Calculated properties

Within HSEsol, the Ga₂GeMgO₆(110) surface [#15] (film thickness 12.9 Å) is found to have a VBM depth below vacuum of 8.54 eV.